LDA gives the ScNbCo2(110) surface (P4/mmm) (thickness t = 6.4 Å) a workfunction of 3.72 eV. HSE06 predicts that AuBiOSe (P2_1) has a calculated widest DOS gap near the Fermi level EF of 1.550 eV and a calculated ε(lowest unoccupied) − ε(highest occupied) of 1.550 eV. PBEsol gives an Y_La center (site 1 of 2) in La2CoSi (R3m) (substituted fraction x = 1/14) a near-Fermi-level density of states (DOS, window half-width ≈ 0.4 eV) of 1.213 states/eV per atom. r²SCAN gives a Te_Cl center in K4AuCl3 (Pm-3m) (substituted fraction x = 1/12) a unit-cell parameter a of 6.456 Å, a ⟨dNN⟩ (dopant site, 6-fold coordination) of 3.414 Å and an atomic volume change ΔΩ/Ω0 of 2.897 %. TASK predicts that the (11-20) surface of VB3 (R-3m) (7.3 Å film) has a near-Fermi-level density of states (DOS, window half-width ≈ 0.2 eV) of 0.269 states/eV per atom. BLYP predicts that SrVNiAs2 (I-4m2) has a near-Fermi-level density of states (DOS, window half-width ≈ 0.4 eV) of 0.540 states/eV per atom, a spin polarisation near the Fermi level of 44.04 % and a largest local spin magnetic moment μ_spin of 1.344 μ_B. HSE06 predicts that GeBiSbTe4 (P2_1/m) (remark: doubtful: it includes the strain energy of another functional's geometry) has an alloy formation enthalpy from the R-3m parent compounds GeBi2Te4 and GeSb2Te4 of -0.922 meV per atom. r²SCAN gives a P_Se^{0} center (site 3 of 3) in La8P3Se5 (R-3m) (32 atoms per supercell) a mean outward NN displacement Δr around the defect of -0.087 Å and a max. displacement of host atoms of 0.091 Å. r²SCAN gives a Va_C^{0} center (site 5 of 6) in Nb2WSi3C6 (P3m1) (48 atoms per supercell) a near-Fermi-level density of states (DOS, window half-width ≈ 0.4 eV) of 0.291 states/eV per atom. HISS gives the (010) surface of Rb2CaBr4 (C2/m) (10.8 Å film) a calculated direct band gap of 5.304 eV. LDA gives Y5W2S12 (C2/m) a calculated band-gap energy of 0.00 eV. r²SCAN+rVV10 predicts that a nanosheet of GeSSe (Pmm2) (thickness 1 layer) (remark: doubtful) has an electron affinity (EA) of 3.94 eV. HSE06 predicts that the PtNi3Cu2Al4(11-20) surface (P3m1) (thickness t = 8.0 Å) has a workfunction of 4.59 eV. r²SCAN+rVV10 gives Cs2AuMnBr6 (I4/mmm) a net spin moment of 0.40 μ_B/atom. rVV10 predicts that Ga2Te5 (Cmc2_1) has a shear modulus (VRH average) of 11.89 GPa, an isotropic Young's modulus in the Voigt–Reuss–Hill (VRH) scheme of 30.22 GPa and a Voigt-Reuss-Hill Poisson ratio ν_VRH of 0.271. r²SCAN+SOC predicts that Nb2W3Mo4 (P-3m1) has a volume per atom of 16.2 Å^3/atom.